Computed values

CuMo in R-3m by DFT (LDA) => computed energy band gap 0.00 eV
MnScS3 in Pnma by PBEsol+DMFT => maximum PM-phase persistent d-shell moment 3.987 μB, largest instantaneous d-electron local moment 4.116 μB
Sn2SeSO10 in C2 by DD-r2SCANH => computed energy band gap 6.02 eV
CdPb7Te8 in R3m by DFT-HSE06 => computed energy band gap 0.77 eV
Ag2HgPbS2Te2 in C2 by DFT-PBEsol => average volume per atom 28.8 Å3/atom
Fe2TiSi3 in Cmmm by DFT-r2SCAN => lowest Γ-point phonon frequency excluding acoustic modes (imaginary reported as negative) 128.4 1/cm
RuKO3 in P21/c, +1% biaxial strain in the (001) plane by DFT-PBEsol (remark: doubtful: two programs disagree under PBEsol) => magnetization M 0.20 μB per atom
Ni3Fe2Mn2 in Imm2 by DFT-r2SCAN => near-Fermi-level density of states (DOS, window half-width ≈ 0.2 eV) 0.670 states/eV per atom, spin polarisation near the Fermi level -54.74 %, largest local spin magnetic moment μ_spin 3.606 μB
Bi2CuAgO2S2 in P-4m2 by evGW0@r2SCAN => computed lowest direct bandgap 1.384 eV, median optical excitation energy 5.039 eV
VGaF3 in Pm-3m, -1% biaxial strain in the (001) plane by PBEsol+U => magnetization M 0.00 μB per atom
VLiCs2I6 in P-3m1, +3% uniaxial strain along [0001] by LAK => magnetization M 0.20 μB per atom
CaScMg4Cu4 in P-1 by DFT-PBEsol => average volume per atom 19.5 Å3/atom
Co4Pd5 in I4/mmm by SevenNet-0 (machine-learned potential) => formation energy 0.08 eV per atom
Cu3Au-type Ni3Pt, spins ferromagnetic by vdW-DF-cx => near-Fermi-level density of states (DOS, window half-width ≈ 0.4 eV) 1.545 states/eV per atom, spin polarisation near the Fermi level -46.73 %, largest local spin magnetic moment μ_spin 0.665 μB
CoI3 in C2/m, -1.6% uniaxial strain along [010] by SCAN0 => computed energy band gap 2.46 eV
AgTa4 in I4/m by DFT-PBEsol => C33 250.4 GPa, C44 77.33 GPa, isotropic Poisson ratio (VRH) 0.357, polycrystalline longitudinal sound velocity 4.137 km s⁻¹, polycrystalline shear wave velocity 1.949 km s⁻¹, θD from elastic constants 250.9 K